Relaxed structures from a DFT study of Ta on Si's site at the 90° Shockley partial in Si (Fd-3m)

They can include metastable forms and reference structures, such as a clean host or a free molecule. Learned potentials proposed many of the starting structures, and made any amorphous part.

The defect in the dipole's cell (Si575Ta, charge +1), relaxed in r2SCAN:
576
Lattice="18.8602 -18.9094 0.0129 21.0645 18.9094 -0.0214 0 0 15.3992" pbc="T T T"
Si 21.818 -15.347 0.012
Si 21.732 -12.99 0.01
Si 17.268 -12.224 0.007
Si 23.919 -12.157 0.011
Si 10.542 -9.869 0.012
Si 17.252 -9.855 0.009
Si 23.903 -9.815 0.01
Si 19.482 -9.062 0.01
Si 19.523 -6.701 0.013
Si 26.143 -6.691 0.007
Si 8.262 -5.881 0.006
Si 15.073 -5.904 0.005
Si 21.753 -5.904 0.013
Si 28.361 -5.936 0.029
Si 34.867 -3.724 0.027
Si 28.412 -3.595 0.045
Si 15.175 -3.537 0.006
Si 21.863 -3.548 0.017
Si 3.681 -2.753 0.011
Si 17.451 -2.763 0.01
Si 24.096 -2.746 0.018
Si 17.744 -0.413 0.019
Si 24.346 -0.395 0.015
Si 1.072 0.395 0.011
Si 19.984 0.393 0.007
Si 26.594 0.402 0.002
Si 20.253 2.743 0.014
Si 26.945 2.745 0.023
Si 7.333 2.793 -0.001
Si 13.739 2.89 0.018
Si 22.497 3.548 0.018
Si 15.95 3.596 0.011
Si 16.015 5.93 0.01
Si 22.61 5.906 0.01
Si 29.327 5.861 0.027
Si 31.584 6.635 -0.004
Si 18.226 6.698 0.005
Si 24.85 6.691 0.015
Si 18.255 9.042 0.003
Si 11.645 9.063 -0.011
Si 24.889 9.056 0.004
Si 13.852 9.812 0.014
Si 20.46 9.842 -0.003
Si 27.124 9.838 0.011
Si 20.432 12.196 -0.01
Si 27.104 12.212 -0.004
Si 16.058 12.869 0.002
Si 22.637 12.995 -0.011
Si 22.54 15.353 -0.019
Si 30.632 -2.888 0.124
Si 3.341 -0.395 0.071
Si 7.624 0.43 0.068
Si 29.248 3.475 0.065
Si 13.85 12.146 0.052
Si 13.349 0.607 0.267
Si 31.085 -0.631 0.566
Si 11.133 0.615 1.256
Si 33.375 -0.58 1.585
Si 11.725 -3.427 1.805
Si 10.571 2.866 1.76
Si 16.293 -16.16 1.915
Si 18.5 -15.354 1.927
Si 18.408 -12.997 1.929
Si 25.019 -12.956 1.922
Si 13.886 -12.267 1.927
Si 20.619 -12.203 1.932
Si 13.89 -9.872 1.924
Si 20.595 -9.846 1.932
Si 27.189 -9.816 1.909
Si 16.131 -9.071 1.936
Si 29.409 -9.097 1.928
Si 9.429 -9.04 1.94
Si 22.806 -9.043 1.936
Si 29.413 -6.777 1.94
Si 16.171 -6.694 1.941
Si 22.842 -6.692 1.937
Si 9.438 -6.635 1.927
Si 18.419 -5.913 1.94
Si 25.059 -5.907 1.932
Si 11.692 -5.827 1.867
Si 25.154 -3.556 1.938
Si 4.836 -3.529 1.94
Si 18.526 -3.55 1.947
Si 33.756 -2.877 1.895
Si 20.778 -2.756 1.942
Si 14.064 -2.706 1.911
Si 21.015 -0.401 1.95
Si 27.58 -0.416 1.935
Si 23.262 0.408 1.934
Si 37.658 0.388 1.85
Si 16.964 2.746 1.94
Si 4.066 2.763 1.927
Si 23.587 2.755 1.947
Si 32.72 3.364 1.904
Si 19.189 3.537 1.942
Si 6.219 3.61 1.902
Si 12.706 3.726 1.923
Si 32.711 5.786 1.906
Si 19.296 5.891 1.933
Si 25.965 5.899 1.943
Si 12.73 6.034 1.931
Si 14.947 6.729 1.932
Si 21.517 6.696 1.934
Si 8.338 6.77 1.862
Si 28.26 9.046 1.938
Si 14.958 9.057 1.938
Si 21.558 9.055 1.927
Si 17.164 9.816 1.934
Si 23.779 9.852 1.927
Si 17.146 12.152 1.941
Si 23.76 12.215 1.919
Si 19.322 12.982 1.915
Si 25.982 13.016 1.921
Si 19.223 15.333 1.902
Si 21.402 16.146 1.901
Si 21.048 18.499 1.891
Si 31.608 -6.02 2.007
Si 27.372 -2.778 1.967
Si 7.06 -2.703 1.952
Si 14.532 -0.377 2.014
Si 4.47 0.417 1.992
Si 16.753 0.392 1.97
Si 30.367 2.657 2.004
Si 25.865 3.532 1.964
Si 28.227 6.651 1.968
Si 31.602 -3.694 2.073
Si 6.785 -0.337 2.103
Si 29.792 0.353 2.282
Si 11.234 -0.342 3.466
Si 34.265 0.347 3.646
Si 36.569 -0.421 3.748
Si 9.46 3.684 3.695
Si 15.058 -13.015 3.848
Si 26.089 -9.07 3.842
Si 12.778 -9.037 3.843
Si 12.797 -6.636 3.823
Si 10.664 -2.65 3.754
Si 1.075 0.403 3.819
Si 26.518 0.378 3.841
Si 33.978 2.704 3.812
Si 13.679 2.779 3.831
Si 36.202 3.528 3.819
Si 9.444 6.008 3.765
Si 31.605 6.628 3.844
Si 20.448 9.833 3.849
Si 20.425 12.19 3.84
Si 27.148 12.265 3.843
Si 16.028 12.955 3.846
Si 22.626 12.989 3.839
Si 22.524 15.346 3.827
Si 18.115 16.146 3.817
Si 19.628 -16.147 3.854
Si 21.817 -15.344 3.862
Si 21.724 -12.993 3.858
Si 17.282 -12.218 3.855
Si 23.918 -12.195 3.857
Si 10.548 -9.874 3.856
Si 17.262 -9.853 3.856
Si 23.889 -9.851 3.857
Si 19.489 -9.064 3.858
Si 19.528 -6.704 3.86
Si 26.098 -6.742 3.857
Si 28.314 -6.04 3.858
Si 15.061 -5.876 3.865
Si 21.754 -5.906 3.862
Si 8.327 -5.8 3.861
Si 28.34 -3.732 3.87
Si 21.861 -3.552 3.863
Si 34.822 -3.606 3.853
Si 15.135 -3.499 3.874
Si 8.313 -3.385 3.852
Si 3.657 -2.759 3.853
Si 24.089 -2.757 3.863
Si 17.431 -2.75 3.876
Si 3.316 -0.402 3.855
Si 17.717 -0.399 3.94
Si 24.299 -0.403 3.859
Si 13.433 0.421 3.907
Si 19.982 0.393 3.907
Si 20.26 2.743 3.87
Si 26.972 2.71 3.893
Si 7.284 2.895 3.855
Si 15.898 3.542 3.86
Si 22.503 3.549 3.871
Si 29.349 5.826 3.904
Si 15.991 5.892 3.856
Si 22.618 5.911 3.86
Si 18.208 6.669 3.857
Si 24.859 6.704 3.862
Si 11.638 6.769 3.853
Si 18.247 9.016 3.852
Si 11.64 9.089 3.86
Si 24.906 9.076 3.852
Si 13.86 9.805 3.868
Si 27.146 9.875 3.854
Si 13.855 12.127 3.895
Si 30.478 -2.878 3.997
Si 29.31 3.423 3.964
Si 7.693 0.605 4.121
Si 29.924 -0.628 4.485
Si 9.899 0.606 5.122
Si 27.729 -0.605 5.565
Si 10.436 2.851 5.628
Si 11.716 -3.437 5.74
Si 33.448 -0.43 5.672
Si 37.689 0.398 5.682
Si 8.349 6.748 5.716
Si 19.227 15.34 5.743
Si 21.41 16.15 5.75
Si 21.093 18.509 5.725
Si 16.289 -16.155 5.774
Si 18.497 -15.359 5.784
Si 18.406 -13 5.785
Si 25.013 -12.944 5.797
Si 13.939 -12.21 5.777
Si 20.616 -12.209 5.787
Si 20.588 -9.853 5.788
Si 13.917 -9.834 5.767
Si 27.193 -9.828 5.763
Si 16.154 -9.051 5.781
Si 22.797 -9.059 5.783
Si 29.4 -9.067 5.794
Si 9.433 -9.05 5.785
Si 16.189 -6.684 5.781
Si 22.826 -6.712 5.789
Si 29.405 -6.745 5.803
Si 9.439 -6.647 5.782
Si 31.613 -6.014 5.823
Si 18.436 -5.909 5.787
Si 25.038 -5.939 5.784
Si 11.687 -5.835 5.763
Si 18.547 -3.55 5.789
Si 25.107 -3.602 5.792
Si 4.817 -3.541 5.773
Si 27.317 -2.888 5.779
Si 20.801 -2.753 5.795
Si 33.718 -2.795 5.758
Si 7.028 -2.703 5.767
Si 14.026 -2.701 5.823
Si 21.08 -0.404 5.814
Si 4.295 0.408 5.814
Si 23.321 0.405 5.811
Si 16.947 2.742 5.792
Si 4.061 2.773 5.778
Si 23.596 2.756 5.795
Si 19.181 3.528 5.79
Si 25.866 3.537 5.797
Si 32.854 3.51 5.774
Si 6.221 3.63 5.799
Si 12.65 3.581 5.757
Si 12.697 5.927 5.765
Si 19.293 5.884 5.782
Si 25.967 5.903 5.786
Si 32.782 5.882 5.767
Si 14.914 6.679 5.779
Si 21.515 6.69 5.782
Si 28.222 6.677 5.797
Si 14.944 9.015 5.784
Si 21.556 9.05 5.774
Si 28.257 9.06 5.779
Si 17.148 9.805 5.766
Si 23.777 9.846 5.774
Si 17.134 12.149 5.752
Si 23.753 12.209 5.764
Si 19.315 12.984 5.758
Si 25.973 13.005 5.764
Si 31.599 -3.693 5.861
Si 6.511 -0.371 5.879
Si 16.593 0.4 5.865
Si 30.631 2.687 5.865
Si 14.268 -0.339 5.956
Si 31.271 0.381 6.078
Si 9.807 -0.374 7.308
Si 34.842 -3.65 7.64
Si 10.411 -2.681 7.595
Si 36.728 -0.416 7.642
Si 26.821 0.345 7.602
Si 34.527 0.373 7.581
Si 9.455 3.676 7.588
Si 9.434 6 7.644
Si 19.619 -16.152 7.716
Si 21.811 -15.35 7.718
Si 15.067 -13.002 7.71
Si 21.727 -12.992 7.714
Si 17.288 -12.206 7.714
Si 23.914 -12.161 7.714
Si 10.553 -9.866 7.714
Si 17.265 -9.84 7.713
Si 23.898 -9.818 7.712
Si 12.79 -9.056 7.696
Si 19.492 -9.053 7.715
Si 26.107 -9.036 7.69
Si 12.822 -6.669 7.675
Si 19.532 -6.692 7.718
Si 26.137 -6.695 7.708
Si 8.263 -5.881 7.705
Si 15.08 -5.9 7.708
Si 21.764 -5.899 7.719
Si 28.35 -5.932 7.726
Si 28.406 -3.588 7.732
Si 8.187 -3.507 7.694
Si 15.18 -3.533 7.71
Si 21.878 -3.54 7.725
Si 3.678 -2.75 7.713
Si 17.458 -2.76 7.716
Si 24.117 -2.745 7.721
Si 17.76 -0.412 7.731
Si 24.491 -0.404 7.677
Si 1.049 0.394 7.728
Si 20.009 0.389 7.727
Si 20.259 2.74 7.716
Si 27.025 2.71 7.68
Si 34.01 2.702 7.701
Si 7.329 2.793 7.699
Si 13.736 2.89 7.719
Si 22.503 3.543 7.717
Si 29.325 3.463 7.715
Si 36.218 3.542 7.698
Si 15.945 3.598 7.712
Si 16.011 5.932 7.708
Si 22.614 5.902 7.708
Si 29.358 5.853 7.705
Si 31.613 6.64 7.696
Si 11.639 6.743 7.686
Si 18.223 6.697 7.701
Si 24.853 6.688 7.708
Si 18.254 9.04 7.691
Si 11.641 9.068 7.694
Si 24.891 9.054 7.7
Si 13.858 9.797 7.706
Si 20.456 9.848 7.695
Si 27.125 9.841 7.703
Si 13.854 12.121 7.718
Si 20.43 12.203 7.685
Si 27.104 12.215 7.692
Si 16.039 12.924 7.666
Si 22.634 13.001 7.688
Si 22.535 15.359 7.682
Si 18.126 16.132 7.663
Si 30.621 -2.873 7.817
Si 3.325 -0.395 7.778
Si 7.62 0.43 7.767
Si 13.344 0.607 7.968
Si 31.214 -0.63 8.22
Si 11.128 0.614 8.956
Si 33.368 -0.609 9.351
Si 11.724 -3.426 9.505
Si 10.569 2.866 9.46
Si 16.29 -16.17 9.646
Si 18.496 -15.357 9.645
Si 18.408 -12.999 9.64
Si 25.019 -12.954 9.624
Si 13.893 -12.263 9.636
Si 20.619 -12.201 9.639
Si 13.895 -9.869 9.629
Si 20.6 -9.843 9.638
Si 27.188 -9.812 9.612
Si 16.135 -9.068 9.64
Si 29.402 -9.082 9.634
Si 9.431 -9.039 9.637
Si 22.811 -9.036 9.64
Si 29.41 -6.757 9.643
Si 16.177 -6.69 9.645
Si 22.854 -6.684 9.643
Si 9.439 -6.635 9.626
Si 18.427 -5.909 9.644
Si 25.074 -5.893 9.638
Si 11.692 -5.826 9.568
Si 4.833 -3.529 9.64
Si 25.181 -3.54 9.65
Si 33.792 -2.904 9.57
Si 20.798 -2.75 9.649
Si 14.063 -2.705 9.611
Si 21.097 -0.402 9.649
Si 23.392 0.391 9.623
Si 37.642 0.376 9.636
Si 16.963 2.749 9.64
Si 23.617 2.746 9.63
Si 4.066 2.764 9.63
Si 32.741 3.368 9.635
Si 19.189 3.54 9.638
Si 25.895 3.509 9.616
Si 6.218 3.612 9.604
Si 12.704 3.726 9.623
Si 32.723 5.789 9.622
Si 19.295 5.894 9.628
Si 25.978 5.884 9.622
Si 12.729 6.034 9.631
Si 14.946 6.729 9.634
Si 21.517 6.697 9.629
Si 28.234 6.656 9.637
Si 8.337 6.773 9.565
Si 28.261 9.049 9.625
Si 14.958 9.055 9.637
Si 21.557 9.056 9.621
Si 17.163 9.818 9.614
Si 23.779 9.852 9.622
Si 17.144 12.153 9.592
Si 23.758 12.215 9.615
Si 19.321 12.983 9.61
Si 25.981 13.015 9.619
Si 19.22 15.333 9.595
Si 21.4 16.147 9.607
Si 21.039 18.499 9.63
Si 31.626 -6.072 9.675
Si 31.655 -3.767 9.694
Si 18.539 -3.545 9.652
Si 27.407 -2.761 9.666
Si 7.058 -2.703 9.651
Si 14.53 -0.377 9.712
Si 27.695 -0.413 9.658
Si 4.468 0.417 9.693
Si 16.749 0.395 9.668
Si 30.39 2.707 9.691
Si 6.783 -0.337 9.802
Si 29.911 0.396 9.823
Si 11.232 -0.343 11.164
Si 9.461 3.684 11.395
Si 12.774 -9.038 11.544
Si 26.112 -9.032 11.545
Si 12.796 -6.637 11.524
Si 34.875 -3.695 11.484
Si 8.312 -3.386 11.55
Si 10.662 -2.65 11.453
Si 36.454 -0.444 11.507
Si 1.09 0.403 11.534
Si 13.68 2.779 11.529
Si 36.14 3.463 11.541
Si 22.622 5.908 11.55
Si 9.445 6.009 11.465
Si 31.595 6.633 11.544
Si 24.865 6.695 11.545
Si 18.244 9.023 11.543
Si 24.907 9.069 11.542
Si 20.449 9.832 11.546
Si 27.146 9.87 11.547
Si 20.423 12.187 11.536
Si 27.147 12.261 11.54
Si 16.053 12.891 11.526
Si 22.626 12.985 11.538
Si 22.522 15.341 11.529
Si 18.13 16.146 11.524
Si 19.638 -16.147 11.563
Si 21.825 -15.336 11.566
Si 15.025 -13.063 11.558
Si 21.734 -12.984 11.562
Si 17.257 -12.243 11.562
Si 23.929 -12.177 11.559
Si 10.546 -9.871 11.558
Si 17.252 -9.87 11.56
Si 23.909 -9.828 11.56
Si 19.483 -9.069 11.561
Si 19.532 -6.706 11.563
Si 26.142 -6.691 11.563
Si 15.059 -5.876 11.565
Si 21.763 -5.899 11.566
Si 28.36 -5.945 11.571
Si 8.325 -5.801 11.559
Si 28.422 -3.607 11.592
Si 15.135 -3.498 11.572
Si 21.884 -3.543 11.57
Si 30.637 -2.878 11.611
Si 3.656 -2.763 11.556
Si 17.43 -2.748 11.572
Si 24.121 -2.739 11.573
Si 3.325 -0.404 11.562
Si 17.727 -0.399 11.627
Si 24.417 -0.392 11.592
Si 34.019 0.147 11.584
Si 13.43 0.421 11.604
Si 19.999 0.393 11.582
Si 26.684 0.402 11.602
Si 33.905 2.575 11.563
Si 20.268 2.745 11.56
Si 26.967 2.748 11.581
Si 7.287 2.895 11.555
Si 15.898 3.546 11.559
Si 22.514 3.545 11.552
Si 29.263 3.487 11.62
Si 15.991 5.896 11.558
Si 29.335 5.867 11.588
Si 18.208 6.676 11.552
Si 11.639 6.77 11.552
Si 11.641 9.09 11.557
Si 13.861 9.798 11.574
Si 13.865 12.119 11.585
Si 30.949 -0.552 11.685
Si 7.697 0.605 11.819
Si 9.902 0.606 12.822
Si 10.438 2.851 13.327
Si 11.714 -3.436 13.438
Si 37.677 0.365 13.372
Si 8.36 6.762 13.414
Si 19.225 15.325 13.448
Si 21.092 18.502 13.427
Si 16.281 -16.184 13.472
Si 18.489 -15.366 13.482
Si 18.403 -13.006 13.484
Si 25.024 -12.934 13.495
Si 13.885 -12.264 13.477
Si 20.616 -12.205 13.486
Si 13.892 -9.871 13.466
Si 20.596 -9.846 13.486
Si 27.209 -9.809 13.461
Si 16.132 -9.075 13.479
Si 9.427 -9.046 13.484
Si 22.809 -9.039 13.483
Si 29.42 -9.042 13.49
Si 16.177 -6.7 13.478
Si 22.852 -6.685 13.489
Si 29.437 -6.707 13.502
Si 9.436 -6.645 13.481
Si 31.66 -5.991 13.527
Si 18.426 -5.918 13.483
Si 25.072 -5.889 13.487
Si 11.684 -5.834 13.461
Si 18.54 -3.557 13.484
Si 4.82 -3.547 13.472
Si 25.175 -3.536 13.499
Si 33.937 -2.907 13.463
Si 20.793 -2.755 13.488
Si 27.408 -2.767 13.515
Si 7.029 -2.706 13.466
Si 14.024 -2.7 13.52
Si 21.07 -0.404 13.495
Si 4.312 0.412 13.513
Si 23.306 0.411 13.487
Si 16.951 2.743 13.487
Si 4.074 2.777 13.477
Si 23.585 2.761 13.491
Si 32.729 3.403 13.476
Si 19.185 3.532 13.482
Si 6.231 3.637 13.498
Si 12.653 3.579 13.455
Si 25.849 3.552 13.495
Si 32.71 5.81 13.47
Si 12.699 5.925 13.462
Si 19.294 5.89 13.478
Si 25.957 5.914 13.484
Si 14.915 6.682 13.484
Si 21.518 6.688 13.476
Si 28.211 6.683 13.5
Si 14.944 9.02 13.493
Si 21.557 9.047 13.47
Si 28.251 9.064 13.481
Si 17.154 9.794 13.471
Si 23.779 9.839 13.47
Si 17.143 12.132 13.46
Si 23.754 12.202 13.462
Si 19.321 12.973 13.461
Si 25.974 12.999 13.464
Si 21.408 16.143 13.454
Si 31.682 -3.641 13.557
Ta 32.549 -0.829 13.569
Si 6.521 -0.372 13.579
Si 27.761 -0.43 13.554
Si 14.268 -0.338 13.649
Si 16.592 0.4 13.551
Si 30.41 2.662 13.556
Si 30.065 0.304 13.821
Si 9.811 -0.373 15.009
Si 34.387 0.275 15.085
Si 10.412 -2.681 15.295
Si 36.646 -0.432 15.292
Si 9.459 3.677 15.286
Si 9.438 6.001 15.341
Si 19.629 -16.153 15.406
Si 15.041 -13.032 15.401
Si 12.779 -9.063 15.392
Si 26.112 -9.032 15.387
Si 12.816 -6.675 15.371
Si 8.188 -3.507 15.394
Si 33.957 2.629 15.366
Si 36.174 3.505 15.375
Si 11.643 6.739 15.381
Si 18.127 16.127 15.369
